Calculated properties

Within r²SCAN, rock salt GaN with Sc on 4.17% of the cation sites (stress-free, one quasi-random Ga46Sc2N48 cell) (remark: the same calculation in r2SCAN+rVV10 missed its lab check) is found to have an energy relative to the wurtzite phase of 868.3 meV per formula unit.
zinc blende Zn0.67Mg0.33O doped with 8.33% Sr on the cation sites (stress-free, one quasi-random Zn28Mg16Sr4O48 cell) was studied in r²SCAN+rVV10 (remark: not checked against measurements), where its energy relative to the wurtzite phase equals 25.7 meV per formula unit.